| Formula | Space group | System | Theory | Remark | Formation energy from the elements [eV/atom] |
|---|---|---|---|---|---|
| NaAg2BiS4 | I-42m, #121 | - | RPBE | doubtful: it includes the strain energy of another functional's geometry | -0.2 |
| ZrSnSe4 | - | 2D sheet | DFT-LDA | - | -0.7 |
| ordered In0.8Ga0.2As | R3m, #160 | - | MACE-MPA-0 (machine-learned potential) | - | -0.3 |
| MgSnO3 | C2/m, #12 | - | r2SCAN+D3(BJ) | doubtful: it includes the strain energy of another functional's geometry | -2.3 |
| ordered Mg2Hf0.5Ti0.5S4 | P222_1, #17 | - | GGA-PBEsol | - | -1.4 |
| MgNiF4 | Cmmm | - | GGA-PBE | - | -2.6 |
| VFeSi | Pnma | - | GGA-PBE | - | -0.5 |
| ordered CuGa0.5Al1.5 | Pmmm, #47 | - | GGA-PBEsol | doubtful: it includes the strain energy of another functional's geometry | 0.0 |
| HfTaCN | P3m1, #156 | - | MACE-MPA-0 (machine-learned potential) | - | -0.8 |
| In2Ga2Se3Te | Cm | - | PET-OMAD-S+D3(BJ) (machine-learned potential) | - | -0.4 |
| Pb2CGe | P3m1, #156 | - | GGA-PBEsol | - | 1.0 |
| Mg2SnCdS4 | P4/mmm, #123 | - | r²SCAN | doubtful: it includes the strain energy of another functional's geometry | -1.0 |